Calculated properties

With SCAN, we obtain for hexagonal IrAg [P-6m2] an atomic volume of 15.2 Å3/atom.
Calculations on orthorhombic Ba<sub>3</sub>ZrTi<sub>2</sub>O<sub>9</sub> [Pmm2] (uniaxial strain ε = +1% along [001]) with DFT-PBEsol yield a computed VBM–CBM gap of 2.15 eV.
Calculations on L12 Ni<sub>3</sub>Pd with DFT-PBE (remark: doubtful: it includes the strain energy of another functional's geometry) yield a ΔH<sub>f</sub> of 0.05 eV per atom.
With PBE+U, we obtain for triclinic K<sub>6</sub>FeSi<sub>2</sub>O<sub>8</sub> [P-1] a ΔH<sub>f</sub> of -2.38 eV per atom.
Calculations on GeHfO4 [P21] (on the lattice of GeTiO4) with DFT-PBEsol yield a computed VBM–CBM gap of 4.18 eV.
With r2SCAN+rVV10, we obtain for tetragonal Fe<sub>2</sub>CoPd [P4/mmm] (remark: doubtful) a mean magnitude of the group velocity on the Fermi surface of 3.981 10⁵ m/s.
Calculations on Na2AuInP2 [P-4m2] with PET-OMAD-S (machine-learned potential) yield an atomic volume of 21.0 Å3/atom.
Calculations on orthorhombic SrTlMn<sub>2</sub>F<sub>7</sub> [Imma] with PBE+U yield a ΔH<sub>f</sub> of -3.13 eV per atom.